First-principles data

Calculations on a Si atom (in Cl2Si; bonded to 2 Cl, and to 2 Pt of the surface) of reacted SiH2Cl2 (split into Cl2Si (on Pt) and 2 × H (on Pt)) on uncovered (111) face of platinum (surface concentration Γ = 0.94 nm⁻²) with r²SCAN+rVV10 (remark: other products may be lower) yield a d(Si–Cl) of 2.05 Å, an adsorbate–surface Si–Pt bond length of 2.28 Å and a perpendicular height above the outermost heavy atom of the adsorbate-free substrate of 2.0 Å.